Computed values

With r2SCAN, we obtain for Ba₂Sr(BO₃)₂ (space group #12) a band gap E_g neglecting spin-orbit coupling (r2SCAN) of 4.24 eV.
With r2SCAN, we obtain for BaAu₂GeSe₃S (space group #1) a band gap E_g neglecting spin-orbit coupling (r2SCAN) of 0.83 eV.